1. Al2PAs in Pmc21: r²SCAN lowest optical-branch frequency at the BZ center (negative for an imaginary mode) 80.09 cm^-1, Tr(κ_L)/3 at room temperature 48.98 W m-1 K-1, mean phonon thermal conductivity κ_ph at room temperature, excluding phonon-isotope scattering 48.98 W m-1 K-1
2. Ba2Sr2P2O in I4/mmm, +1% biaxial strain in the (001) plane: r²SCAN lowest optical-branch frequency at the BZ center (negative for an imaginary mode) 50.01 cm^-1
3. Pb2SnSe2Te in P3m1: r²SCAN lowest optical-branch frequency at the BZ center (negative for an imaginary mode) 25.82 cm^-1
4. La2InSn in P4/mmm, on the lattice of La2InGa: r²SCAN lowest optical-branch frequency at the BZ center (negative for an imaginary mode) 62.57 cm^-1
5. Pt5Pb in Cmmm: GGA-PBEsol lowest optical-branch frequency at the BZ center (negative for an imaginary mode) 60.90 cm^-1
6. W4Rh in I4/m: PET-OMAD-S (machine-learned potential) lowest optical-branch frequency at the BZ center (negative for an imaginary mode) 118.7 cm^-1
7. Al2WMo in Fm-3m: EAM (force field) lowest optical-branch frequency at the BZ center (negative for an imaginary mode) 199.8 cm^-1
8. VRh3 in Pm-3m, +1.2% uniaxial strain along [001]: r²SCAN lowest optical-branch frequency at the BZ center (negative for an imaginary mode) 116.7 cm^-1
9. BaSrNi2Si2 in P4mm: MACE-MPA-0 (machine-learned potential) lowest optical-branch frequency at the BZ center (negative for an imaginary mode) 47.71 cm^-1
10. Ba2SrSiCl2 in Immm: rVV10 lowest optical-branch frequency at the BZ center (negative for an imaginary mode) 61.52 cm^-1
11. Bi2OS2 in P4/nmm, +3% biaxial strain in the (110) plane, other dimensions held: r2SCAN+D3(BJ) lowest optical-branch frequency at the BZ center (negative for an imaginary mode) -106.4 cm^-1
12. FeB-type HfSi, +1% biaxial strain in the (100) plane: GGA-PBEsol lowest optical-branch frequency at the BZ center (negative for an imaginary mode) 108.0 cm^-1
13. LiTiPdGa in F-43m: DFT-LDA lowest optical-branch frequency at the BZ center (negative for an imaginary mode) 191.1 cm^-1
14. AgCuMgSnTe4 in I-4, -2% uniaxial strain along [001]: MACE-MPA-0 (machine-learned potential) lowest optical-branch frequency at the BZ center (negative for an imaginary mode) 38.30 cm^-1
15. Cd2Pt3Si in R-3m: HISS lowest optical-branch frequency at the BZ center (negative for an imaginary mode) -35.89 cm^-1
16. fluorite-type PtGa2, -1% uniaxial strain along [001]: SevenNet-0 (machine-learned potential) lowest optical-branch frequency at the BZ center (negative for an imaginary mode) 130.9 cm^-1